First-principles data

At the DLPNO-CCSD(T)/CBS//B3LYP-D4 plus ωB97M-V/SMD solvation level, the reaction SiF<sub>3</sub>(SiH<sub>2</sub>PH<sub>2</sub>) + H<sub>2</sub>O<sub>2</sub> → SiF<sub>3</sub>(OSiH<sub>2</sub>PH<sub>2</sub>) + H<sub>2</sub>O in aqueous solution (undissociated molecules at 1 mol/L in pure water, no explicit solvent) (remark: checked against only a few measurements) shows a Gibbs energy of reaction at 25 °C of -549.3 kJ/mol. At the HSE level, HfO<sub>2</sub>:(La,V) in the polar Pca2₁ phase, on 6.25% and 6.25% of cation sites respectively (stress-free, one quasi-random Hf28La2V2O64 cell) (remark: linear only in small fields) shows a mean static permittivity (at fixed strain) of 28.6, a static permittivity along the long axis a (at fixed strain) of 24.7, a static permittivity along b (at fixed strain) of 28.6 and a static permittivity along the polar axis c (at fixed strain) of 32.5. At the r2SCAN+rVV10 level, the reaction Si-N + HCl → Si-Cl + H-N of one molecule with one Si-N bond in amorphous Si<sub>2</sub>N<sub>2</sub>O network (at one 1.73 Å bond picked for a low transition state, with the attacked Si bonded to 1 O and 3 N, and the leaving N to 3 Si at angles of 93° and 156° to the bond, in the product) (remark: a learned potential made the glass; the attacked bond doesn't fully break) shows a Bader charge of the attacked Si of 3.08 e, a Bader charge of the leaving N of -2.05 e, a Bader charge of the molecule's Cl of -0.78 e and a Bader charge of the transferred H of 0.48 e. According to PBEsol on HSE06 geometries, the (W<sub>Hf</sub>–V<sub>Hf</sub>) defect complex in m-HfO<sub>2</sub> (charge -1, spin 1/2, about C1 symmetry) (remark: this charge is never the stable one) has a net spin on all the Hf atoms of -0.02 electrons, a net spin on all the O atoms of 1.02 electrons and a net spin on all the W atoms of 0.00 electrons. At the r²SCAN level, N on O's site next to Sr on Hf's site in HfZrO4 (space group Pc) (polar orthorhombic phase, Hf and Zr in alternate (001) planes, charge +2, at a 3-fold site of O, C1 symmetry, local vibrational mode: the 2nd highest of 2, an asymmetric O-N-O stretch) (remark: its lab check passed, but had no case like this) shows an isotope shift of the harmonic wavenumber (¹⁵N in place of ¹⁴N at the defect's N) of -20.4 cm-1. According to rev-vdW-DF2, the dissociation of adsorbed COH into adsorbed CO and H on Ir(100) has a O-H distance in the transition state (breaking bond) of 1.24 Å, a magnitude of the transition state's imaginary frequency (rigid slab) of 1514 cm-1, a net Bader charge on the adsorbate in the transition state of -0.15 e and a zero-point correction to the forward barrier of -0.15 eV. According to LAK on r2SCAN geometries, an O atom (bonded to 3 In at 2.05 to 2.09 Å) in amorphous In-Ga oxide (In:Ga = 2:1) (defect-free, quenched sample 3) (remark: such values missed their lab check; a learned potential made the glass) has a quadrupole coupling C_Q of ¹⁷O of 5.18 MHz. At the HSE level, Sn on Al's site in α-Al2O3 (space group R-3c) (net spin 1 μB at charge 0 and 0 μB at charge -1) (remark: one charge is never the lowest (negative U); such values missed their lab check) shows a relaxation energy (charge 0, from the geometry of charge -1) of 1.51 eV, a Huang Rhys factor (charge 0, from the geometry of charge -1) of 30, an effective phonon energy (charge 0, along the 0/-1 configuration coordinate) of 42 meV, a relaxation energy (charge -1, from the geometry of charge 0) of 1.56 eV, a Huang Rhys factor (charge -1, from the geometry of charge 0) of 33 and an effective phonon energy (charge -1, along the 0/-1 configuration coordinate) of 40 meV. At the harmonic transition-state theory on RPBE//rev-vdW-DF2 level, the reaction Si3H8* → SiH3SiHSiH3* + H* on Si-terminated NiSi2(111) precovered with 15.6 Si per nm² (1.15 nm² cell) (remark: the reactant is unbound in this method, so this means little) shows a log10 of the forward rate constant in s⁻¹ (200 °C) of 5.7, a log10 of the forward rate constant in s⁻¹ (300 °C) of 6.9 and a log10 of the forward rate constant in s⁻¹ (400 °C) of 7.8. At the rev-vdW-DF2 level, adsorbed NO on Al/Cu-terminated θ-CuAl<sub>2</sub>(101) (1.41 nm² cell) (remark: not checked against measurements; at best metastable in rev-vdW-DF2) shows a mean adsorption energy per adsorbate (negative if bound) (0.7 per nm²) of -3.11 eV. At the transition-state theory with Eckart tunneling on ωB97M-V//ωB97X-D3(BJ) level, the gas-phase ligand exchange Ta((CH3)3CN)(N(CH3)2)3 + BH3 → TaH((CH3)3CN)(N(CH3)2)2 + BH2N(CH3)2 (remark: not checked against measurements; in ωB97M-V at 300 °C it's limited by collisions, so only an upper bound; overstated, as the saddle lies below the reactants) shows a log10 of the rate constant in cm³ molecule⁻¹ s⁻¹ (100 °C, high-pressure limit) of -9.2, a log10 of the rate constant in cm³ molecule⁻¹ s⁻¹ (200 °C, high-pressure limit) of -9.2, a log10 of the rate constant in cm³ molecule⁻¹ s⁻¹ (300 °C, high-pressure limit) of -9.1 and a log10 of the rate constant in cm³ molecule⁻¹ s⁻¹ (400 °C, high-pressure limit) of -9.1. At the HSE level, Cr<sub>Ti</sub> in anatase (TiO<sub>2</sub>) (charge 0, spin 1, about C2v symmetry, nucleus: O with 1 Cr at 1.89 Å and 2 Ti at 1.95 to 1.99 Å, 1.89 Å from the atom with the most spin, mean of 2 alike) shows a net p spin on the atom (in its PAW sphere) of -0.016 electrons. At the harmonic transition-state theory on optB88-vdW//rev-vdW-DF2 level, Al(CH<sub>3</sub>)<sub>2</sub>Cl* dissociation into Al(CH<sub>3</sub>)<sub>2</sub>* and Cl* on Al-terminated RuAl(100) with 16.7 preadsorbed O atoms per nm² (1.07 nm² cell) (remark: the same calculation in rev-vdW-DF2 missed its lab check on clean surfaces' barriers; the layer has a lower arrangement that the search missed; the surface itself rearranges; counts from the reactant's rearranged layer; any barrier to entering the layer is left out; may be too fast, as any rise to the separated fragments isn't counted) shows a log10 of the reaction probability per collision from the gas (300 °C, if the layer doesn't block it) of 0.0. At the PBEsol on r2SCAN geometries level, Sc migration by the vacancy mechanism in Cu (space group Fm-3m) (on Cu's site, paired with a vacancy of Cu) (remark: the same calculation in r2SCAN missed its lab check on differences between solutes) shows an activation energy of diffusion with equilibrium vacancies of 1.71 eV and an activation energy of diffusion at a fixed vacancy concentration of 0.46 eV. According to r2SCAN-D4//ωB97X-D3(BJ), the dissociative ionization of SiF<sub>3</sub>(hmds) in the gas phase forming the SiF<sub>3</sub>⁺ fragment ion, neutral bis(trimethylsilyl)amido and 2 electrons (hmds: bis(trimethylsilyl)amido) (remark: not checked against measurements) has a thermochemical threshold energy at 0 K of 14.27 eV. At the r²SCAN level, an In atom (bonded to 5 O; to 6 O without the defect; 3.00 Å from the defect) at an O vacancy with one H 2.8 Å away (charge -1; as H on metal; the missing O was bonded to 3 In; the metals nearest to the vacant site are In at 1.4 Å, Zn at 2.0 Å, Zn at 2.4 Å, In at 2.5 Å and Zn at 3.2 Å) in amorphous indium zinc oxide with an atomic In:Zn ratio of 2:1 (remark: not checked against measurements; a learned potential made the glass; the structure isn't a minimum in HSE06; it may ionize in a larger cell; metals trap two of the electrons, and in HSE06 such forms are almost never as stable as charge +1; without the cell's charged background, about 0.2 eV higher per unit of positive charge; with the core hole its sign may differ) shows an initial-state In 1s binding-energy shift (relative to its element's mean in the defect-free film) of -0.21 eV and an initial-state In 1s binding-energy shift (relative to the same atom without the defect) of 0.01 eV. At the r²SCAN level, the (Si<sub>Ga</sub>–Si<sub>Ga</sub>) defect complex in 3C-GaP (charge +1, C2v symmetry) shows a mean distance from Si to 4 P neighbours (for the other of the defect's two Si, 64-site cell, one k-point) of 2.289 Å, a mean distance from Si to 4 P neighbours (for one of the defect's two Si, 64-site cell, one k-point) of 2.289 Å and a net spin moment of 1 μB. According to r2SCAN+rVV10, the reaction O-As(OEt)2* + Sb(SiMe3)3 → O-As(OEt)(Sb(SiMe3)2)* + SiMe3(OEt) (ligand swap with a co-reactant; following O-H* + As(OEt)3 → O-As(OEt)2* + EtOH; the grafted As is bonded to one O of the surface) on SiO<sub>2</sub>(101) surface (α-cristobalite) bearing 4.9 OH/nm² as single silanols (1.63 nm² cell) has a Bader charge of the reacting As atom at the transition state of 1.82 e, a Bader charge of the reacting O atom at the transition state of -1.30 e, a Bader charge of the reacting Sb atom at the transition state of -0.57 e and a Bader charge of the reacting Si atom at the transition state of 2.75 e. At the r2SCAN on HSE06 geometries level, Mn<sub>Ti</sub> in tetragonal SrTiO<sub>3</sub> (charge 0, spin 3/2, about C1 symmetry, nucleus: O with 1 Ti at 1.91 Å, 1 Mn at 1.96 Å and 3 Sr at 2.68 to 2.77 Å, 1.96 Å from the atom with the most spin) (remark: some of the distortion may be the host's own; its structure isn't quite that of the measured centre; in a test radical the isotropic part was over 25% off the all-electron value) shows an isotropic ¹⁷O hyperfine coupling a of -0.67 MHz and an axial ¹⁷O hyperfine coupling b (A∥ = a + 2b) of 1.48 MHz. At the r2SCAN+rVV10 level, one F atom on free-standing monolayer 1H-WSe2 with two Se vacancies, one in each face and as close as they can be (remark: r2SCAN+rVV10 missed the one such barrier measured; bonds of the sheet break open; only between two bound sites, not for getting free; leaving the opening costs more) shows a barrier to pass through the sheet from where it lands of 2.14 eV. At the ωB97M-V//ωB97X-D3(BJ) (ωB97X-V for some structures) level, the product complex for the gas-phase ligand-exchange reaction WH<sub>2</sub>(O)F<sub>2</sub> + AlH<sub>3</sub> → WH<sub>3</sub>(O)F + AlH<sub>2</sub>F (singlet) (remark: not checked against measurements) shows an enthalpy at 298 K relative to the separated reactants of -239.7 kJ/mol. According to r2SCAN molecular dynamics, one impact of a neutral 25 eV Ar atom on reconstructed β-Si<sub>3</sub>N<sub>4</sub>(0001) surface, free of adsorbates (incident along the normal, on a line that passes 0.67 Å from N 0.5 Å below the top and 1.64 Å from Si 0.9 Å below the top, slab at 0 K, depths below the host's highest atom, negative above it) (remark: one trajectory, not a mean) has a gain in potential energy (at 295.5 fs) of 5.47 eV. At the HSE level, a germanium monovacancy near the interface of HfO<sub>2</sub> with the (001) face of germanium (0.5 Å into the Ge from interface 1, the upper (001) face of Ge against HfO2, at a site bonded to 2 Ge + 2 O) (remark: one site in one model; one charge is only metastable; includes a wider rearrangement of the stack; not converged with the cell's size; this method missed its lab check; includes rebonding) shows a vertical level above valence band of Ge (charge -3 to -2) of 0.64 eV, a relaxation energy after the vertical transition (charge -3 to -2) of 0.21 eV and a mass-weighted displacement ΔQ between the charge states (-2/-3) of 10.7 amu^½ Å. At the B3LYP-D4/C-PCM level, Ge-Ge bond oxidation by ClO⁻ in water (Ge cluster model GeH<sub>2</sub>(OH)-GeH<sub>3</sub>) (3 further explicit waters, etchant at 1 mol/L, multistep oxidation) (remark: this method missed its lab check; only the oxidant's O transfer was searched, and its Cl transfer may be much faster; ωB97M-V's barriers for Ge and SiGe are far above those from measured etch rates) shows a Gibbs energy rise at 25 °C (between the two points that set ωB97M-V's barrier) of 72.4 kJ/mol.